Simulation summary

Task: estimate the r2SCAN result for Pd8Zn2Sb (space group C2/m).
Answer: shortest nearest-neighbor distance 2.546 angstrom